{"compound": "ordered AlP0.5As0.5", "space_group": "P-4m2, #115", "system": "neutral P vacancy (site 1 of 2), 24-atom cell", "method": "DFT (PBEsol)", "calculated width of the largest electronic gap close to EF [eV]": 0.648, "calculated ε(lowest unoccupied) − ε(highest occupied) [eV]": 0.000}
{"compound": "SnGe3S2Te2", "space_group": "Pm, #6", "method": "DFT (PBE)", "Voigt–Reuss–Hill shear modulus [GPa]": 16.67, "polycrystalline Young's modulus (Hill) [GPa]": 39.75, "highest Γ-point phonon frequency of the simulation cell [cm-1]": 282.3, "ν_VRH": 0.192, "polycrystalline longitudinal elastic wave velocity vl [km/s]": 2.900, "aggregate shear-wave velocity VS [km/s]": 1.790}
{"compound": "CaZn2Sb2", "space_group": "P-3m1, #164", "system": "(11-20) face, 6.7 Å film", "method": "DFT (PBEsol)", "ionization energy [eV]": 4.0}
{"compound": "Ag3O4", "space_group": "P21/c", "system": "(010) surface, 13.8 Å film", "method": "DFT (PBE)", "remark": "doubtful: it includes the strain energy of another functional's geometry", "surface energy [J/m²]": 0.9}
{"compound": "ordered Ta0.5Nb0.5C", "space_group": "P4/mmm, #123", "system": "(110) face, 8.9 Å film", "method": "DFT (LDA)", "calculated electronic band gap [eV]": 0.0}
{"compound": "RbYS2", "space_group": "R-3m", "system": "(11-20) surface, 6.1 Å film", "method": "HSE06@PBE", "electron affinity [eV]": 1.7}
{"compound": "Ge2Sn3SiN8", "space_group": "Cm", "method": "hybrid DFT (HSE06)", "calculated electronic band gap [eV]": 1.6}
{"compound": "ordered GaSe0.25S0.75", "space_group": "Cm, #8", "system": "2D slab, 3 layers", "method": "rev-vdW-DF2", "calculated electronic band gap [eV]": 1.6}
{"compound": "GeSiO4", "space_group": "P21/c", "system": "(001) surface, 4.7 Å film", "method": "LAK", "remark": "doubtful: it includes the strain energy of another functional's geometry", "surface energy [J/m²]": 1.1}
{"compound": "HfTiGeSi3", "space_group": "C2, #5", "system": "(100) face, 8.6 Å film", "method": "RPBE", "calculated electronic band gap [eV]": 0.0}
{"compound": "ordered NaCl0.6Br0.4", "space_group": "C2/m, #12", "method": "DFT (PBEsol)", "lowest zone-center optical phonon frequency (negative if imaginary) [cm-1]": 69.78, "one-third of the trace of the high-frequency dielectric tensor": 2.720}
{"compound": "Li2Te", "system": "(111)-cut slab, about 11 Å thick, with Cu for the outermost Li", "method": "SCAN", "ionization energy [eV]": 5.1}
{"compound": "CoNbO4", "space_group": "C2/m, #12", "system": "(100) face, 17.3 Å film", "method": "hybrid DFT (HSE06)", "remark": "doubtful: the cells may differ in a second way, such as a distortion that only some of them made, so their differences needn't come from the stated change", "calculated electronic band gap [eV]": 2.6}
{"compound": "ordered In0.5Ga0.5P", "space_group": "P3m1, #156", "system": "(11-20) face, 8.0 Å film", "method": "DFT (PBEsol)", "ionization energy [eV]": 5.4}
{"compound": "La2PbS4", "space_group": "I-42d, #122", "system": "Au atom occupying a Pb lattice site, 1 in 4", "method": "MACE-MPA-0 (machine-learned potential)", "remark": "doubtful", "substitution energy E_sub [eV]": 1.4}
{"compound": "Sn2GeSiO8", "space_group": "C2/m, #12", "method": "DFT (PBEsol)", "hole effective mass (harmonic mean over directions) [m₀]": 1.702}
{"compound": "ordered GaTe0.5Se0.5", "space_group": "R3m, #160", "system": "2D slab, 3 layers", "method": "HSE06@PBE", "remark": "doubtful", "ionization energy [eV]": 4.8}
{"compound": "GaN", "system": "(110)-cut slab, about 11 Å thick, with In for the outermost Ga", "method": "DFT (PBE)", "electron affinity [eV]": 4.4}
{"compound": "Ga4C3", "space_group": "R-3m, #166", "system": "neutral C vacancy (4-fold site), 28-atom cell, C-rich", "method": "AM05", "remark": "doubtful: it includes the strain energy of another functional's geometry", "defect formation energy [eV]": 0.8}
{"compound": "PtCuAl3", "space_group": "P3m1, #156", "method": "DFT (PBE)", "electronic density of states near the Fermi level (within about 0.4 eV) [states/eV per atom]": 0.216}
{"compound": "Cu6GaSn", "space_group": "P-6m2, #187", "system": "neutral Ga antisite on the Cu site (site 1 of 2), 24-atom cell, from the pure elements", "method": "vdW-DF-cx", "remark": "doubtful: it includes the strain energy of another functional's geometry", "defect formation energy [eV]": 0.2}
{"compound": "NiFe", "space_group": "P-6m2, #187", "system": "(11-20) face, 8.6 Å film", "method": "r2SCAN+rVV10", "remark": "doubtful: it includes the strain energy of another functional's geometry", "surface energy [J/m²]": 2.5}
{"compound": "W2MoS5Se", "space_group": "Cm, #8", "system": "2D slab, 2 layers", "method": "rev-vdW-DF2", "remark": "doubtful", "electron affinity [eV]": 4.4}
{"compound": "ZrSnN2Cl2", "space_group": "Pmm2, #25", "method": "PBE+D3(BJ)", "cell volume per atom [Å3/atom]": 20}